Calculated properties

| crystal | case | theory | remark | result |
|---|---|---|---|---|
| TiN(111), with a full layer of O in the places of the next N, and H on one O in three | reaction Ru(acac)2(CO)2 → Ru(acac)2(CO)* + CO (Ru(acac)2(CO)2 = bis(acetylacetonato)dicarbonylruthenium), 1.62 nm² cell | r2SCAN+rVV10 | not checked against measurements | reaction energy to the adsorbed products, relative to the separated reactants -0.53 eV; reaction energy from the separated reactants to the separated products -0.25 eV; energy required to desorb the gaseous product 0.28 eV |
| SiO2(101) (α-cristobalite, NH2 coverage 4.9 nm⁻²) | reaction N-H* + MoOCl4 → N-MoOCl3* + HCl, 1.63 nm² supercell | HSE06-D3(BJ)//r2SCAN+rVV10 | not checked against measurements; the adsorbed by-product has given its proton to another atom; the slab has a lower form; the surface is metastable, as it has a lower form | reaction energy to the adsorbed products, relative to the separated reactants -1.58 eV; energy required to desorb the gaseous product 1.03 eV |
| clean W(110) surface | reaction MoCl5 → MoCl4* + Cl* at a full inhibitor layer of acetone (bound by acetone → C3H5O* + ½ H2; 4.7 per nm²), 1.48 nm² supercell | optB88-vdW//r2SCAN+rVV10 | not checked against measurements; a product has no bond to the surface, and might desorb; the inhibitors move aside, over an unknown barrier | reaction energy to the adsorbed products, relative to the separated reactants -1.37 eV |
| amorphous HfO2 with 6.7 OH per nm² | reaction O-H* + HfCl4 → O-HfCl3* + HCl at a full inhibitor layer of phenylphosphonic acid (bound by PhPO3H2 + OH* → PC6H5O3* + H* + H2O; 3.3 per nm²), 1.19 nm² cell | optB88-vdW//r2SCAN+rVV10 | not checked against measurements; one patch of a glass that a learned potential made | reaction energy to the adsorbed products, relative to the separated reactants -0.67 eV; reaction energy from the separated reactants to the separated products -0.84 eV |